Relaxed structures from a DFT study of these cases:
- an O vacancy with added H and F near the interface of amorphous SiO2 on amorphous InGaZnO4
- an O vacancy near the interface of amorphous SiO2 on amorphous InGaZnO4

They can include metastable forms and reference structures, such as a clean host or a free molecule. Learned potentials proposed many of the starting structures, and made any amorphous part.

A periodic cell (FGa20HIn20O149Si35Zn20, charge +1, net moment 1 μB), relaxed in HSE06:
246
Lattice="11 0 0 0 11 0 0 0 26.3236" pbc="T T T"
Si 9.228 9.973 0.119
O 7.535 9.822 0.162
O 6.775 1.843 0.385
O 4.66 3.604 0.522
O 1.533 7.449 0.538
O 9.594 0.422 0.606
Zn 8.862 2.119 0.634
Zn 0.52 5.679 0.574
Ga 6.282 0.119 0.723
O 2.157 2.527 0.736
In 5.259 5.655 0.815
O 2.185 10.468 0.813
O 9.337 5.735 1.099
O 9.948 8.857 1.09
F 6.75 7.272 1.162
H 9.088 4.888 1.591
Ga 0.911 8.643 1.979
Zn 2.94 3.857 2.064
In 8.76 7.486 2.102
In 1.906 0.982 2.203
O 9.044 3.359 2.169
O 1.01 4.73 2.227
O 6.02 10.75 2.47
O 4.29 5.35 2.646
Zn 4.596 9.368 2.815
Ga 10.712 3.565 2.944
O 2.636 8.415 2.885
O 10.819 7.409 3.104
O 0.701 10.192 3.118
O 0.358 1.914 3.238
O 5.982 2.83 3.176
O 3.484 10.906 3.364
O 3.062 2.492 3.468
Zn 7.85 2.524 3.498
Zn 3.635 6.945 3.744
O 8.134 8.566 3.73
Ga 5.567 4.511 3.793
O 7.045 5.609 3.927
Zn 7.385 10.325 3.878
In 5.015 1.197 4.02
Zn 0.72 5.893 4.058
O 8.54 0.861 4.245
Ga 2.193 9.846 4.193
O 5.109 8.154 4.273
O 10.342 4.471 4.552
In 10.614 0.605 4.686
O 2.406 6.107 4.946
Zn 6.807 7.379 4.931
In 9.912 8.196 4.882
Ga 2.559 2.184 5.231
O 6.103 10.857 5.258
O 1.722 0.545 5.392
O 4.762 4.576 5.45
In 8.381 4.927 5.454
O 7.282 3.143 5.579
O 2.644 9.003 5.726
O 10.633 9.833 5.773
O 4.266 1.884 5.913
O 8.58 6.94 5.878
Zn 5.009 9.295 5.998
O 0.19 6.982 6.097
O 10.105 1.84 6.338
O 1.863 3.557 6.276
Ga 3.155 4.975 6.306
In 7.935 1.268 6.4
Zn 10.87 3.631 6.435
Ga 1.888 7.53 6.548
Ga 5.623 3.507 6.75
O 6.218 7.943 6.97
O 9.449 4.778 7.319
In 1.983 10.475 7.275
O 8.196 10.473 7.376
O 2.996 6.379 7.461
Ga 10.014 6.615 7.539
O 6.122 1.823 7.62
O 4.225 10.143 7.595
Ga 4.493 0.96 7.671
O 6.6 4.9 7.654
Zn 10.051 9.82 7.653
O 3.99 3.891 7.903
Ga 7.521 8.847 7.9
O 2.721 1.275 8.132
O 1.554 8.608 8.177
O 9.215 8.12 8.271
Zn 10.341 1.642 8.401
Zn 5.688 6.62 8.407
O 8.468 2.223 8.462
Ga 2.38 3.023 8.463
O 0.317 10.983 8.493
Ga 7.94 4.024 8.637
O 0.538 3.26 8.732
O 0.368 6.15 8.789
Ga 6.762 1.497 9.434
In 2.283 6.975 9.419
O 4.34 7.644 9.509
O 6.843 9.162 9.595
O 4.988 0.726 9.689
Ga 10.767 4.679 9.676
Zn 4.799 4.089 9.849
In 4.738 9.622 9.751
O 6.596 3.318 9.936
O 8.936 4.899 9.939
Zn 0.902 9.663 10.037
O 3.088 3.016 10.25
O 6.293 6.151 10.428
O 3.489 5.556 10.574
O 7.634 0.735 10.847
O 2.835 10.133 10.76
In 8.322 9.708 10.935
O 10.277 10.367 10.879
In 3.129 1.128 11.034
O 1.371 8.002 11.098
Ga 7.925 5.847 11.23
O 0.522 4.977 11.332
Ga 4.775 6.739 11.323
O 9.756 2.51 11.448
Zn 2.352 4.287 11.53
O 8.968 7.282 11.686
In 7.732 2.65 11.845
Ga 10.57 0.905 11.89
O 1.268 1.598 12.011
O 4.745 8.503 12.051
O 5.704 2.511 12.352
In 0.117 6.919 12.362
Zn 10.553 3.848 12.625
O 7.59 4.635 12.578
In 2.687 8.919 12.743
O 7.567 9.496 12.845
O 3.599 1.148 13.088
O 4.564 5.724 13.071
O 2.186 6.867 13.38
O 9.918 0.049 13.453
Si 5.114 1.552 13.547
O 2.459 4.179 13.459
Zn 8.501 7.905 13.549
Ga 5.744 9.206 13.528
O 5.922 0.144 13.659
O 10.238 5.506 13.66
O 10.395 8.391 13.719
Zn 7.899 0.198 13.837
O 1.36 10.135 13.761
In 5.954 4.238 13.895
Si 3.116 5.633 13.892
In 1.904 2.081 14.015
O 8.226 2.108 14.025
O 10.855 2.7 14.153
Si 10.833 9.879 14.171
O 6.634 7.768 14.402
O 4.067 9.228 14.506
O 5.126 2.554 14.784
Si 9.468 2.565 14.986
Si 9.752 5.47 15.199
O 8.643 6.656 15.404
O 9.094 4.041 15.55
O 6.35 5.313 15.527
O 3.413 5.654 15.478
Si 6.996 6.74 15.616
O 10.375 10.034 15.737
O 2.094 2.018 15.985
O 0.02 5.726 16.148
Si 4.045 9.705 16.07
O 9.732 1.567 16.224
O 5.368 10.615 16.249
O 7.892 10.808 16.413
O 2.738 10.524 16.514
Si 9.501 0.03 16.655
Si 3.58 5.128 17.003
O 6.652 7.409 17.04
Si 2.456 1.005 17.149
O 4.372 3.747 17.062
O 4.225 8.472 17.08
Si 6.503 0.206 17.203
O 6.296 1.797 17.39
O 2.083 4.972 17.622
Si 0.578 5.552 17.635
Si 4.944 2.534 17.928
O 4.443 6.122 17.95
Si 5.255 7.503 17.852
O 3.773 1.425 18.015
O 1.251 0.926 18.226
O 9.88 10.807 18.198
O 0.587 7.037 18.285
O 10.591 4.6 18.506
O 6.477 10.522 18.664
Si 10.899 0.74 19.054
O 10.082 2.118 19.301
O 5.723 8.075 19.302
O 5.341 3.108 19.401
O 2.623 8.158 19.599
Si 1.184 7.424 19.716
Si 10.341 3.628 19.764
Si 5.897 9.602 19.841
O 4.398 9.989 20.34
O 3.103 3.999 20.445
O 0.243 0.067 20.475
O 0.196 8.431 20.503
Si 4.688 3.868 20.642
O 1.387 6.074 20.57
O 0.632 3.578 20.72
O 9.114 4.178 20.706
O 5.221 5.39 20.837
Si 3.356 8.877 20.855
Si 1.778 4.614 21.095
O 6.826 9.762 21.144
Si 0.63 9.764 21.324
O 2.207 9.653 21.686
O 4.05 7.7 21.753
O 4.976 3.057 22.01
Si 5.003 6.434 22.041
Si 8.827 4.003 22.278
O 6.486 6.954 22.384
O 7.553 3.071 22.536
Si 6.803 10.384 22.645
O 6.112 0.841 22.695
O 1.931 4.767 22.695
O 10.867 9.816 22.731
O 8.907 8.061 22.849
Si 6.123 2.42 22.93
O 10.151 3.475 23.033
O 8.367 10.637 23.023
O 8.524 5.435 23.085
Si 7.835 6.935 23.211
O 4.387 5.607 23.328
Si 9.451 9.51 23.384
O 6.111 9.39 23.685
Si 2.946 5.081 23.886
O 5.798 2.769 24.48
Si 10.575 3.455 24.594
O 0.76 2.405 24.84
O 2.987 3.725 24.785
O 2.399 6.337 24.776
O 7.535 6.979 24.829
O 9.668 9.482 24.973
O 2.983 0.951 25.101
O 2.817 9.088 25.087
O 10.837 4.977 25.194
Si 2.275 2.4 25.443
O 9.169 3.145 25.367
In 8.624 5.24 25.462
In 6.072 8.517 25.484
Si 2.742 7.593 25.736
Si 3.166 10.505 25.863
Si 5.971 3.12 26.041
O 6.844 4.517 26.227
O 4.33 7.336 26.228
O 4.789 10.324 26.238

A periodic cell (FGa20HIn20O149Si35Zn20), relaxed in HSE06:
246
Lattice="11 0 0 0 11 0 0 0 26.3236" pbc="T T T"
Si 8.911 9.877 0.136
O 6.695 1.957 0.382
O 1.615 7.447 0.531
Zn 8.839 2.006 0.599
O 4.698 3.812 0.551
Ga 6.174 0.228 0.682
O 2.286 2.443 0.736
Zn 0.363 5.84 0.762
O 2.11 10.377 0.811
O 9.335 0.235 0.861
In 5.554 5.807 0.936
O 9.099 8.553 1.007
O 9.313 5.742 1.215
F 5.851 8.572 1.365
H 9.12 4.852 1.627
In 7.766 7.286 1.931
Zn 3.111 3.854 1.977
Ga 1.323 8.625 2.016
In 2.007 0.953 2.216
O 9.121 3.281 2.153
O 1.079 4.677 2.205
O 6.14 10.965 2.48
O 4.337 5.371 2.706
Zn 4.794 9.376 2.825
Ga 10.784 3.52 2.915
O 2.938 8.436 2.924
O 0.212 7.416 2.993
O 0.873 10.15 3.12
O 0.449 1.877 3.241
O 6.053 2.869 3.203
Zn 7.901 2.455 3.401
O 3.608 10.919 3.361
O 3.135 2.499 3.458
O 8.088 8.455 3.676
Ga 5.605 4.53 3.81
Zn 3.812 6.943 3.836
Zn 7.515 10.288 3.779
In 5.127 1.211 4.03
O 7.082 5.618 4.005
Zn 0.905 5.842 3.964
O 8.606 0.854 4.209
Ga 2.349 9.869 4.229
O 5.23 8.193 4.401
O 10.446 4.446 4.528
In 10.668 0.566 4.647
In 9.999 8.084 4.553
O 2.519 6.092 4.979
Zn 6.922 7.39 5.058
Ga 2.617 2.155 5.202
O 6.281 10.881 5.264
O 1.769 0.509 5.406
In 8.49 4.875 5.398
O 4.822 4.527 5.482
O 7.346 3.134 5.627
O 10.439 9.764 5.594
O 8.742 6.895 5.814
O 2.697 8.997 5.757
O 4.294 1.803 5.916
O 0.267 7.019 6.012
Zn 5.167 9.338 6.036
In 7.949 1.198 6.332
O 10.143 1.804 6.31
O 1.927 3.512 6.291
Ga 3.225 4.936 6.335
Zn 10.924 3.591 6.41
Ga 1.957 7.486 6.513
Ga 5.733 3.517 6.77
O 6.339 7.944 7.032
O 9.508 4.757 7.301
In 2.084 10.449 7.296
Ga 10.063 6.634 7.409
O 3.059 6.355 7.476
Zn 10.094 9.78 7.492
O 8.229 10.537 7.535
O 6.173 1.825 7.62
O 4.318 10.145 7.603
Ga 4.546 0.972 7.696
O 6.642 4.916 7.701
O 4.042 3.851 7.914
Ga 7.612 8.864 7.975
O 2.773 1.241 8.202
O 9.297 8.112 8.246
O 1.617 8.59 8.174
Zn 10.368 1.597 8.35
Ga 2.41 3.006 8.45
Zn 5.751 6.631 8.445
O 0.341 10.931 8.407
O 8.523 2.227 8.477
Ga 8.009 4.025 8.622
O 0.57 3.236 8.729
O 0.414 6.145 8.712
Ga 6.862 1.482 9.408
In 2.314 6.963 9.403
O 4.376 7.651 9.521
Ga 10.8 4.699 9.619
O 5.062 0.717 9.7
O 6.894 9.11 9.662
Zn 4.844 4.068 9.844
In 4.795 9.623 9.775
O 6.648 3.304 9.938
O 8.974 4.914 9.935
Zn 0.903 9.632 9.967
O 3.118 3.021 10.25
O 6.31 6.139 10.451
O 3.513 5.557 10.572
O 2.859 10.131 10.749
O 7.675 0.729 10.873
O 10.321 10.38 10.854
In 3.146 1.127 11.001
In 8.375 9.711 10.961
O 1.38 8.005 11.079
Ga 7.954 5.847 11.226
O 0.534 4.994 11.3
Ga 4.788 6.742 11.325
O 9.769 2.524 11.451
Zn 2.361 4.291 11.512
O 8.987 7.287 11.695
In 7.743 2.668 11.827
Ga 10.588 0.919 11.864
O 1.285 1.609 11.992
O 4.754 8.507 12.054
In 0.13 6.925 12.348
O 5.715 2.533 12.356
Zn 10.574 3.864 12.607
O 7.614 4.648 12.586
In 2.682 8.94 12.715
O 7.579 9.489 12.861
O 3.605 1.157 13.067
O 4.564 5.729 13.082
O 9.923 0.057 13.421
O 2.451 4.188 13.446
O 2.188 6.879 13.365
Si 5.115 1.56 13.536
Ga 5.74 9.215 13.53
O 5.923 0.151 13.634
Zn 8.506 7.899 13.561
O 10.271 5.514 13.669
O 10.404 8.399 13.712
Zn 7.902 0.213 13.787
O 1.361 10.148 13.764
In 5.957 4.237 13.883
Si 3.107 5.641 13.884
In 1.907 2.082 13.995
O 8.222 2.111 14.012
O 10.856 2.708 14.143
Si 10.829 9.892 14.159
O 6.609 7.772 14.406
O 4.05 9.248 14.494
O 5.119 2.554 14.779
Si 9.466 2.569 14.969
Si 9.743 5.472 15.193
O 8.622 6.657 15.375
O 9.08 4.044 15.529
O 6.335 5.308 15.522
O 3.367 5.667 15.478
Si 6.973 6.738 15.609
O 10.342 10.048 15.718
O 2.077 2.014 15.968
Si 4.023 9.722 16.058
O 9.716 1.576 16.213
O 10.969 5.733 16.191
O 5.339 10.644 16.223
O 7.866 10.822 16.43
O 2.713 10.527 16.526
Si 9.476 0.042 16.649
O 4.321 3.757 17.046
Si 3.53 5.14 17.002
O 6.634 7.395 17.041
Si 2.428 1.015 17.147
O 4.218 8.485 17.062
Si 6.466 0.226 17.195
O 6.264 1.818 17.38
O 2.037 4.984 17.633
Si 0.525 5.549 17.678
Si 5.231 7.507 17.844
Si 4.911 2.554 17.917
O 4.403 6.135 17.939
O 3.745 1.439 18.012
O 1.217 0.961 18.221
O 9.867 10.814 18.189
O 0.528 7.032 18.334
O 10.545 4.593 18.555
O 6.398 10.536 18.649
Si 10.872 0.749 19.06
O 10.033 2.111 19.329
O 5.693 8.08 19.292
O 5.314 3.143 19.378
O 2.565 8.147 19.638
Si 10.288 3.618 19.819
Si 1.126 7.415 19.768
Si 5.853 9.606 19.838
O 3.069 4.032 20.396
O 4.356 9.969 20.362
O 0.232 0.056 20.465
Si 4.654 3.898 20.621
O 1.319 6.059 20.613
O 0.14 8.423 20.554
O 0.602 3.546 20.739
O 9.075 4.167 20.781
O 5.196 5.414 20.826
Si 3.308 8.866 20.892
Si 1.746 4.592 21.101
O 6.822 9.784 21.104
Si 0.575 9.767 21.36
O 2.155 9.642 21.721
O 4.003 7.683 21.772
O 4.924 3.076 21.979
Si 4.978 6.43 22.059
Si 8.769 4.048 22.366
O 6.454 6.96 22.405
O 6.079 0.872 22.6
O 7.477 3.137 22.633
Si 6.726 10.396 22.615
O 1.924 4.687 22.693
O 10.788 9.869 22.746
Si 6.043 2.432 22.934
O 8.865 8.093 22.933
O 10.101 3.529 23.114
O 8.266 10.625 23.087
O 8.486 5.49 23.153
O 4.36 5.572 23.316
Si 7.773 6.979 23.291
Si 9.398 9.549 23.465
O 5.902 9.407 23.555
Si 2.926 5.044 23.886
O 5.599 2.669 24.473
Si 10.52 3.539 24.683
O 2.321 6.319 24.698
O 2.97 3.692 24.792
O 0.693 2.484 24.941
O 7.439 7.08 24.89
O 2.766 0.888 25.018
O 2.799 9.054 25.041
O 9.675 9.594 25.043
O 10.77 5.068 25.266
Si 2.23 2.382 25.438
In 5.843 8.655 25.409
O 9.155 3.175 25.468
In 8.624 5.346 25.558
Si 2.76 7.535 25.661
Si 3.049 10.489 25.818
O 6.803 4.546 25.901
Si 5.904 3.201 25.973
O 4.338 7.242 26.053
O 7.291 10.076 26.082
O 4.651 10.476 26.192

A periodic cell (FGa20HIn20O149Si35Zn20), relaxed in HSE06:
246
Lattice="11 0 0 0 11 0 0 0 26.3236" pbc="T T T"
Si 8.906 9.867 0.145
O 6.694 1.956 0.369
Zn 8.79 1.927 0.483
O 1.595 7.462 0.536
O 4.702 3.806 0.557
Ga 6.159 0.226 0.678
O 2.274 2.459 0.744
Zn 0.237 5.923 0.847
O 2.09 10.38 0.822
O 9.326 0.221 0.895
In 5.562 5.812 0.921
O 9.117 8.552 1.014
O 9.286 5.692 1.264
F 5.871 8.549 1.368
H 8.97 4.266 1.82
In 7.856 7.197 1.928
Zn 3.105 3.875 1.968
Ga 1.329 8.656 2
In 2.001 0.969 2.218
O 9.114 3.314 2.174
O 1.1 4.716 2.229
O 6.145 10.967 2.477
O 4.329 5.382 2.704
Zn 4.806 9.37 2.804
Ga 10.844 3.562 2.941
O 2.94 8.451 2.922
O 0.22 7.44 2.993
O 0.877 10.169 3.135
O 0.386 1.874 3.181
O 6.037 2.878 3.19
O 3.617 10.928 3.351
O 3.1 2.511 3.461
Zn 7.864 2.466 3.487
O 8.1 8.441 3.664
Zn 7.533 10.279 3.748
Ga 5.596 4.545 3.798
Zn 3.817 6.955 3.825
In 5.134 1.204 4.024
O 7.087 5.613 4.01
Zn 0.919 5.88 3.977
O 8.619 0.856 4.188
Ga 2.365 9.875 4.221
O 5.232 8.205 4.403
O 10.447 4.456 4.54
In 10.681 0.57 4.639
In 10.003 8.098 4.555
O 2.534 6.113 4.992
Zn 6.929 7.402 5.039
Ga 2.635 2.167 5.216
O 6.308 10.883 5.256
O 1.774 0.529 5.402
In 8.482 4.89 5.427
O 4.827 4.524 5.478
O 7.367 3.116 5.593
O 10.421 9.779 5.602
O 8.748 6.908 5.824
O 2.695 9.013 5.758
O 4.316 1.811 5.913
O 0.278 7.03 6.011
Zn 5.186 9.345 6.035
In 7.96 1.178 6.329
O 10.148 1.805 6.304
O 1.938 3.523 6.302
Ga 3.239 4.949 6.34
Zn 10.93 3.594 6.414
Ga 1.971 7.494 6.516
Ga 5.734 3.505 6.759
O 6.347 7.942 7.034
O 9.523 4.761 7.306
In 2.09 10.457 7.293
Ga 10.075 6.643 7.409
O 3.075 6.365 7.483
Zn 10.098 9.787 7.503
O 6.19 1.824 7.612
O 4.329 10.147 7.599
O 8.227 10.539 7.56
Ga 4.561 0.972 7.704
O 6.664 4.905 7.671
O 4.058 3.855 7.916
Ga 7.618 8.857 7.984
O 2.785 1.249 8.191
O 1.626 8.597 8.177
Zn 10.378 1.602 8.349
O 9.308 8.116 8.255
Ga 2.419 3.013 8.447
Zn 5.75 6.628 8.436
O 0.351 10.938 8.408
O 8.535 2.228 8.476
Ga 8.013 4.022 8.626
O 0.579 3.239 8.73
O 0.424 6.149 8.712
Ga 6.88 1.477 9.402
In 2.318 6.969 9.407
O 4.381 7.652 9.524
Ga 10.804 4.703 9.617
O 5.074 0.719 9.691
O 6.898 9.1 9.671
In 4.802 9.624 9.777
O 6.655 3.3 9.933
Zn 4.852 4.068 9.851
O 8.976 4.92 9.933
Zn 0.909 9.637 9.97
O 3.124 3.022 10.25
O 6.305 6.124 10.442
O 3.511 5.558 10.573
O 2.867 10.135 10.749
O 7.68 0.726 10.874
O 10.323 10.382 10.852
In 3.146 1.13 11.006
In 8.38 9.705 10.969
O 1.382 8.009 11.082
Ga 7.952 5.847 11.223
O 0.533 4.997 11.3
Ga 4.788 6.741 11.324
O 9.767 2.527 11.451
Zn 2.36 4.292 11.511
O 8.982 7.288 11.696
In 7.741 2.663 11.83
Ga 10.586 0.921 11.863
O 1.284 1.611 11.991
O 4.755 8.505 12.057
O 5.712 2.531 12.351
In 0.13 6.927 12.35
Zn 10.57 3.868 12.607
O 7.611 4.647 12.583
In 2.683 8.94 12.72
O 7.579 9.489 12.868
O 3.603 1.158 13.07
O 4.562 5.728 13.082
O 9.921 0.058 13.419
O 2.449 4.188 13.445
O 2.187 6.879 13.366
Si 5.114 1.56 13.536
Ga 5.739 9.215 13.534
O 5.921 0.15 13.634
Zn 8.504 7.896 13.567
O 10.268 5.517 13.671
O 10.402 8.401 13.71
Zn 7.9 0.211 13.797
O 1.358 10.15 13.765
In 5.957 4.238 13.884
Si 3.105 5.64 13.885
In 1.904 2.083 13.997
O 8.219 2.11 14.011
O 10.852 2.709 14.143
Si 10.826 9.894 14.159
O 6.604 7.77 14.408
O 4.047 9.252 14.496
O 5.122 2.554 14.777
Si 9.462 2.57 14.968
Si 9.739 5.473 15.196
O 8.617 6.658 15.376
O 9.073 4.044 15.525
O 6.333 5.307 15.524
O 3.362 5.665 15.479
Si 6.968 6.738 15.613
O 10.333 10.05 15.716
O 2.075 2.014 15.969
Si 4.018 9.722 16.062
O 9.712 1.576 16.212
O 10.961 5.73 16.197
O 5.335 10.643 16.229
O 7.859 10.826 16.436
O 2.708 10.528 16.528
Si 9.47 0.043 16.652
O 4.313 3.754 17.045
Si 3.521 5.137 17.004
O 6.626 7.394 17.043
O 4.211 8.482 17.061
Si 6.46 0.225 17.206
Si 2.422 1.016 17.15
O 6.255 1.817 17.39
O 2.028 4.982 17.634
Si 0.515 5.547 17.686
Si 5.223 7.505 17.846
Si 4.902 2.557 17.924
O 4.396 6.132 17.94
O 3.737 1.439 18.017
O 1.208 0.964 18.219
O 9.863 10.815 18.19
O 0.518 7.03 18.338
O 10.535 4.592 18.564
O 6.391 10.532 18.658
Si 10.865 0.752 19.063
O 10.024 2.112 19.331
O 5.682 8.077 19.293
O 5.302 3.154 19.382
O 2.552 8.142 19.645
Si 10.277 3.618 19.83
Si 1.11 7.416 19.775
Si 5.841 9.601 19.846
O 3.06 4.056 20.396
O 4.341 9.966 20.361
O 0.228 0.06 20.466
Si 4.643 3.911 20.627
O 1.292 6.061 20.626
O 0.124 8.429 20.554
O 0.596 3.543 20.744
O 9.065 4.16 20.792
O 5.2 5.419 20.839
Si 3.296 8.863 20.898
Si 1.732 4.597 21.109
O 6.804 9.766 21.116
Si 0.562 9.77 21.363
O 2.142 9.64 21.726
O 3.994 7.684 21.777
O 4.902 3.079 21.98
Si 4.972 6.434 22.073
Si 8.751 4.052 22.379
O 6.44 6.975 22.433
O 6.067 0.873 22.572
O 7.455 3.14 22.641
Si 6.706 10.394 22.622
O 1.913 4.683 22.701
O 10.769 9.876 22.745
Si 6.023 2.428 22.927
O 8.855 8.094 22.953
O 10.078 3.521 23.128
O 8.245 10.625 23.096
O 8.473 5.494 23.152
O 4.347 5.573 23.322
Si 7.767 6.972 23.311
Si 9.383 9.553 23.472
O 5.871 9.431 23.578
Si 2.911 5.054 23.893
O 5.57 2.632 24.47
Si 10.514 3.567 24.692
O 2.306 6.334 24.689
O 2.965 3.705 24.804
O 0.685 2.501 24.945
O 7.429 7.09 24.908
O 2.752 0.897 25.037
O 2.779 9.062 25.049
O 9.67 9.617 25.048
O 10.758 5.09 25.263
Si 2.218 2.396 25.445
In 5.844 8.639 25.421
O 9.163 3.186 25.499
In 8.63 5.37 25.646
Si 2.739 7.54 25.666
O 6.787 4.539 25.839
Si 3.034 10.491 25.826
Si 5.891 3.201 25.953
O 4.317 7.247 26.06
O 7.288 10.079 26.089
O 4.632 10.473 26.215

A periodic cell (FGa20HIn20O149Si35Zn20, charge +1, net moment 1 μB), relaxed in HSE06:
246
Lattice="11 0 0 0 11 0 0 0 26.3236" pbc="T T T"
O 7.501 9.774 0.111
Si 9.187 9.924 0.102
O 6.75 1.833 0.315
O 9.57 0.389 0.504
O 4.622 3.576 0.492
O 1.473 7.501 0.512
Zn 8.842 2.091 0.587
Zn 0.406 5.712 0.561
Ga 6.291 0.108 0.668
O 2.12 2.478 0.709
In 5.214 5.627 0.746
O 2.223 10.41 0.798
O 9.479 5.957 0.941
F 6.638 7.248 1.171
O 9.852 8.888 1.194
Ga 0.635 8.626 1.931
Zn 2.934 3.804 2.012
In 8.676 7.332 2.137
H 2.981 8.75 2.117
In 1.91 0.936 2.155
O 9.056 3.149 2.187
O 1.028 4.7 2.202
O 6.227 10.9 2.456
O 4.313 5.301 2.603
O 2.513 8.286 2.825
Ga 10.69 3.538 2.867
O 10.789 7.381 3.141
O 0.726 10.166 3.099
O 6.023 2.841 3.185
O 3.562 10.747 3.245
O 0.442 1.92 3.275
Zn 5.128 9.5 3.285
O 3.128 2.399 3.424
Zn 7.867 2.454 3.499
Zn 3.653 6.844 3.692
O 8.115 8.52 3.74
Ga 5.628 4.531 3.76
In 5.002 1.212 3.933
O 7.122 5.611 3.887
Zn 0.734 5.838 3.982
Zn 7.524 10.338 3.967
Ga 2.226 9.877 4.184
O 5.107 7.924 4.309
O 8.572 0.861 4.403
O 10.37 4.43 4.522
In 10.675 0.616 4.699
O 2.399 6.091 4.914
In 9.914 8.191 4.894
Zn 6.841 7.325 5.001
O 5.849 10.547 5.005
Ga 2.615 2.171 5.211
O 1.82 0.5 5.355
O 4.813 4.584 5.424
In 8.455 4.908 5.408
O 7.327 3.148 5.619
O 2.704 8.947 5.665
O 10.723 9.821 5.76
O 4.344 1.873 5.881
O 8.601 6.918 5.915
O 0.19 6.966 6.097
Zn 4.89 9.128 6.079
O 1.921 3.55 6.232
Ga 3.2 4.973 6.27
O 10.253 1.84 6.388
Zn 10.938 3.664 6.416
In 8.119 1.382 6.523
Ga 1.89 7.501 6.513
Ga 5.668 3.492 6.729
O 6.224 7.911 7.001
O 8.212 10.435 7.215
O 9.484 4.763 7.317
In 2.001 10.456 7.27
O 3.013 6.365 7.434
Ga 10.014 6.619 7.539
Ga 4.519 0.943 7.646
O 6.177 1.768 7.623
Zn 10.068 9.822 7.626
O 4.213 10.128 7.626
O 6.614 4.881 7.68
O 4.037 3.879 7.885
Ga 7.531 8.863 7.885
O 2.74 1.288 8.058
O 1.58 8.591 8.133
O 9.224 8.139 8.276
Zn 5.721 6.593 8.435
Zn 10.45 1.666 8.47
O 8.55 2.23 8.498
Ga 2.434 3.028 8.459
O 0.342 10.959 8.505
Ga 7.973 4.025 8.643
O 0.601 3.288 8.742
O 0.376 6.171 8.793
In 2.3 6.976 9.398
Ga 6.73 1.484 9.466
O 4.353 7.64 9.51
O 6.857 9.219 9.571
O 4.968 0.729 9.694
Ga 10.792 4.696 9.675
Zn 4.829 4.089 9.839
In 4.743 9.618 9.775
O 6.622 3.307 9.936
O 8.958 4.908 9.944
Zn 0.908 9.661 10.05
O 3.121 3.005 10.247
O 6.306 6.154 10.439
O 3.504 5.547 10.559
O 2.837 10.134 10.772
O 7.64 0.728 10.85
In 8.336 9.695 10.944
O 10.285 10.373 10.885
In 3.14 1.128 11.057
O 1.38 7.998 11.086
Ga 7.939 5.846 11.238
O 0.539 4.978 11.336
Ga 4.777 6.733 11.326
O 9.77 2.506 11.446
Zn 2.369 4.281 11.521
O 8.972 7.292 11.685
Ga 10.579 0.903 11.907
In 7.746 2.641 11.853
O 1.277 1.604 12.018
O 4.753 8.504 12.046
O 5.71 2.495 12.345
In 0.126 6.918 12.36
Zn 10.569 3.845 12.624
O 7.592 4.63 12.576
In 2.689 8.918 12.748
O 7.57 9.489 12.849
O 3.603 1.143 13.107
O 4.564 5.721 13.068
O 2.188 6.862 13.375
O 9.919 0.043 13.459
O 2.463 4.173 13.453
Ga 5.745 9.201 13.535
Si 5.122 1.546 13.551
Zn 8.505 7.901 13.559
O 5.925 0.136 13.665
O 10.23 5.505 13.651
O 10.401 8.385 13.721
O 1.359 10.133 13.764
Zn 7.9 0.186 13.85
In 5.959 4.236 13.893
Si 3.115 5.628 13.891
In 1.907 2.081 14.029
O 8.227 2.099 14.017
O 10.855 2.695 14.153
Si 10.834 9.873 14.179
O 6.633 7.765 14.406
O 4.062 9.219 14.504
O 5.139 2.554 14.782
Si 9.466 2.557 14.985
Si 9.747 5.463 15.192
O 8.639 6.651 15.401
O 9.084 4.034 15.538
O 6.346 5.309 15.526
O 3.406 5.648 15.476
Si 6.991 6.736 15.622
O 10.367 10.025 15.741
O 2.069 1.998 15.998
O 0.016 5.71 16.137
Si 4.034 9.69 16.072
O 9.72 1.556 16.22
O 5.359 10.596 16.249
O 7.881 10.795 16.417
O 2.726 10.507 16.516
Si 9.49 0.021 16.659
O 4.351 3.728 17.047
Si 3.567 5.115 17.002
O 6.644 7.4 17.046
O 4.213 8.45 17.073
Si 6.489 0.19 17.209
Si 2.438 0.984 17.161
O 6.281 1.782 17.382
O 2.069 4.961 17.615
Si 0.563 5.54 17.632
Si 4.929 2.521 17.919
O 4.436 6.104 17.948
Si 5.243 7.489 17.856
O 3.761 1.408 18.013
O 1.24 0.899 18.244
O 9.866 10.796 18.201
O 0.574 7.031 18.267
O 10.568 4.593 18.497
O 6.452 10.51 18.672
Si 10.879 0.728 19.067
O 10.062 2.108 19.292
O 5.705 8.064 19.305
O 5.328 3.103 19.384
O 2.602 8.16 19.594
Si 1.168 7.416 19.702
Si 10.307 3.622 19.759
Si 5.881 9.587 19.856
O 3.068 3.96 20.413
O 4.384 9.968 20.366
O 0.205 0.051 20.49
O 1.379 6.058 20.539
O 0.17 8.412 20.489
Si 4.652 3.839 20.629
O 0.601 3.567 20.707
O 9.082 4.171 20.7
O 5.166 5.362 20.84
Si 3.327 8.861 20.867
Si 1.756 4.596 21.071
O 6.823 9.748 21.148
Si 0.589 9.738 21.33
O 2.169 9.633 21.691
O 4.008 7.671 21.755
O 4.931 3.003 21.98
Si 4.962 6.404 22.048
Si 8.79 3.97 22.275
O 6.451 6.913 22.371
O 7.513 3.029 22.486
O 6.092 0.805 22.71
O 1.908 4.755 22.668
O 10.812 9.763 22.73
Si 6.762 10.339 22.665
Si 6.089 2.39 22.904
O 8.866 7.984 22.867
O 10.115 3.411 23.002
O 8.478 5.377 23.108
O 8.313 10.547 23.117
Si 7.782 6.864 23.231
O 4.348 5.583 23.34
Si 9.418 9.418 23.415
O 6.002 9.347 23.657
Si 2.895 5.066 23.88
O 5.747 2.778 24.439
Si 10.544 3.421 24.564
O 0.715 2.339 24.809
O 2.928 3.706 24.774
O 2.352 6.33 24.76
O 7.434 6.934 24.834
O 2.818 9.075 25.04
O 9.675 9.339 25.003
O 2.966 0.928 25.078
O 10.87 4.917 25.14
O 9.133 3.14 25.343
Si 2.225 2.366 25.41
In 6.026 8.485 25.459
In 8.642 5.234 25.571
Si 2.683 7.592 25.709
Si 3.178 10.484 25.827
Si 5.939 3.108 25.999
O 6.793 4.512 26.2
O 4.269 7.318 26.227
O 4.798 10.304 26.206
